formula  space group  functional  result
Mo6WV  Cmmm  r2SCAN meta-GGA  ρ × λ (worst axis) 8.04 ×10⁻¹⁶ Ω m²
Ru3FeTa4  I4/mmm  r2SCAN meta-GGA  electronic density of states N(EF) with SO coupling 0.68 per eV per atom; SOC-corrected cohesive energy 6.94 eV per atom
Pd2Pt2Au3  C2/m  r2SCAN meta-GGA  volume-normalised absorption cross-section of a small spherical particle in water over 400–700 nm 18 μm²/μm³; volume-normalised absorption cross-section of a small spherical particle in water over 700–1350 nm 3.5 μm²/μm³
Ca4Ag3CsBr12  Im-3  r2SCAN+rVV10  avg. Bader vol. (Cs) 37.0 Å3; avg. Bader vol. (Ag) 24.2 Å3; avg. Bader vol. (Ca) 13.5 Å3; avg. Bader vol. (Br) 37.4 Å3
Y2CaO4  Cmcm  r2SCAN meta-GGA  electron DOS mass mde 0.91 m_0; conduction band effective density of states Nc at 300 K 2.2e+19 per cm³; E_CB2 − E_CB1 0.19 eV; effective mass of a hole (m*h) 1.9 m_0; valence band DOS mass 5.3 m_0; effective density of states in the valence band at 300 K 3.1e+20 per cm³
Bi2Nb  C2/m  r2SCAN+rVV10  avg. Bader vol. (Nb) 17.4 Å3; avg. Bader vol. (Bi) 28.9 Å3
Sr2NiPuO6  P21/c  r2SCAN+U  per-atom electron population of the occupied O(2p) states 4.9; mean energy of the filled oxygen 2p states measured from the valence band edge -2.86 eV
Ru4ScY3  P4/mmm  r2SCAN meta-GGA  mean interband ε″ (800–2500 nm) 11